Computed values

According to HSE, barium gadolinium tantalum oxide (Ba₂GdTaO₆) (#12) has a calculated smallest valence-to-conduction band separation at the same k-point of 5.01 eV and a calculated band-gap energy (incl. SOC) of 4.90 eV.
According to r²SCAN, NaGaCl2F2 (Cmcm) has a c-axis hole mass m_h,c of 0.77 m₀, an a-axis hole mass m_h,a of 16 m₀ and a hole effective mass along the b axis of 23 m₀.
According to r²SCAN+rVV10, Ba3InAs3 (Pnma) has a hole effective mass along the b axis of 0.39 m₀, a c-axis hole mass m_h,c of 1.2 m₀ and an a-axis hole mass m_h,a of 3.1 m₀.
At the r²SCAN level, AgBiF₄ (#109) shows an in-plane (ab) hole effective mass of 9.3 m₀.
At the r²SCAN level, Sr₂NiPt₄Sn₃ (#115) shows a Sr 4d PDOS at E_F (states/eV/Sr atom) of 0.35, a Ni 3d PDOS at E_F (states/eV/Ni atom) of 0.86, a Pt 5d PDOS at E_F (states/eV/Pt atom) of 0.31, a Sn 5s PDOS at E_F (states/eV/Sn atom) of 0.045 and a Sn 5p PDOS at E_F (states/eV/Sn atom) of 0.51.
At the r²SCAN level, Y3RhIn3Ge2 (P-62m) shows a bare intraband plasma frequency ħω_p of 2.79 eV, a minimum principal-axis bare plasma energy ħω_p,min of 2.66 eV, a lowest volume plasmon energy E_p of 13.83 eV, an absorptance averaged over the solar spectrum in the opaque limit of 50 %, a daylight transmittance of a 10 nm film of 20 % and a width of the hyperbolic frequency range of 0.00 eV.
At the r²SCAN level, La₇Nb₃W₄O₃₀ (#2) shows a 5d orbital population per W atom (occupied states) of 3.0, a W 5d-band center vs. VBM (occupied states) of -4.17 eV, a 2p orbital population per O atom (occupied states) of 4.8 and an O 2p-band center vs. VBM (occupied states) of -2.05 eV.
At the r²SCAN level, ScTi₂W (#123) shows an ε_1 at 633 nm of 5.6 and an ε_2 at 633 nm of 20.